orthorhombic VMo6Cr (space group Cmmm, no. 65) was studied in DFT (PBEsol) (remark: without LO-TO splitting), where its ω_max(Γ) equals 291 cm^-1.
Within PET-OMat-S (machine-learned potential), Li3NbS2Se2 (space group Cmm2) (remark: without LO-TO splitting) is found to have an ω_max(Γ) of 462 cm^-1.
M-carbon (C) (space group C2/m) was studied in PET-OMat-S (machine-learned potential) (remark: without LO-TO splitting), where its ω_max(Γ) equals 1367 cm^-1. In the lab, C (diamond, Fd-3m) shows a highest zone-centre phonon of 1332 cm⁻¹ (single crystal, T2g, Raman).
tetragonal Ag12Zn3Sn (space group P4/mmm, no. 123) was studied in PET-OMAD-S (machine-learned potential) (remark: without LO-TO splitting), where its ω_max(Γ) equals 177 cm^-1.
Sr2Se3 (space group P-1) was studied in DFT (PBEsol) (remark: without LO-TO splitting), where its ω_max(Γ) equals 167 cm^-1.
Within MACE-MPA-0 (machine-learned potential), cubic K2ScRuO6 (space group Fm-3m, no. 225) (remark: without LO-TO splitting) is found to have an ω_max(Γ) of 744 cm^-1.
MnFe2In3 (space group Cmmm) was studied in PET-OMat-S (machine-learned potential) (remark: without LO-TO splitting), where its ω_max(Γ) equals 203 cm^-1.
Within DFT (PBEsol), tetragonal Be2HgZn2Te5 (space group I-4m2, no. 119) (remark: without LO-TO splitting) is found to have an ω_max(Γ) of 479 cm^-1.
Within SevenNet-l3i5 (machine-learned potential), ScInPbI6 (space group P312) (remark: without LO-TO splitting) is found to have an ω_max(Γ) of 178 cm^-1.
Within rVV10, monoclinic C2H8FN4O4P (space group Cc, no. 9) (external pressure of 4.5 GPa) (remark: doubtful: the cell isn't fully relaxed; without LO-TO splitting) is found to have an ω_max(Γ) of 3542 cm^-1.
rhombohedral MgLa4Ag2Zn (space group R-3m, no. 166) was studied in DFT (PBEsol) (remark: without LO-TO splitting), where its ω_max(Γ) equals 197 cm^-1.
Within HSE06 hybrid DFT, rhombohedral Au2AgSn4 (space group R-3m, no. 166) (remark: without LO-TO splitting) is found to have an ω_max(Γ) of 153 cm^-1.
Within EAM (force field), orthorhombic PtNi2Cu3 (space group Amm2, no. 38) (remark: without LO-TO splitting) is found to have an ω_max(Γ) of 284 cm^-1.
AcAgSeO6 (space group P312) was studied in MACE-MPA-0 (machine-learned potential) (remark: without LO-TO splitting), where its ω_max(Γ) equals 592 cm^-1.
Within PET-OMAD-S (machine-learned potential), orthorhombic BeHgZn3S5 (space group Imm2, no. 44) (remark: without LO-TO splitting) is found to have an ω_max(Γ) of 550 cm^-1.
Within HSE06 hybrid DFT, rhombohedral Pt3Ni4 (space group R3, no. 146) (remark: without LO-TO splitting) is found to have an ω_max(Γ) of 225 cm^-1.
Within DFT (PBEsol), tetragonal Mn4CoPtNi4 (space group P4/m, no. 83) (remark: not the ground state; without LO-TO splitting) is found to have an ω_max(Γ) of 288 cm^-1.
Mg2Pb2S3Se (space group Cmm2) was studied in GAM (remark: without LO-TO splitting), where its ω_max(Γ) equals 288 cm^-1.
tetragonal Ru5Ni4 (space group I4/mmm, no. 139) was studied in SevenNet-l3i5 (machine-learned potential) (remark: without LO-TO splitting), where its ω_max(Γ) equals 273 cm^-1.
Ag7Cu3 (space group C2/m) was studied in MACE-MPA-0 (machine-learned potential) (remark: without LO-TO splitting), where its ω_max(Γ) equals 201 cm^-1.
Within PET-OMAD-S (machine-learned potential), Cu4B4TeSSe6 (space group P1) (remark: without LO-TO splitting) is found to have an ω_max(Γ) of 617 cm^-1.
Within DFT (PBEsol), triclinic ScSeO (space group P-1, no. 2) (remark: without LO-TO splitting) is found to have an ω_max(Γ) of 486 cm^-1.
tetragonal CoNi12Cu3 (space group P4/mmm, no. 123) was studied in DFT (PBEsol) (remark: without LO-TO splitting), where its ω_max(Γ) equals 297 cm^-1.
Within DFT (PBEsol), Nb4Ru2NiAl9 (space group P4mm) (remark: without LO-TO splitting) is found to have an ω_max(Γ) of 383 cm^-1.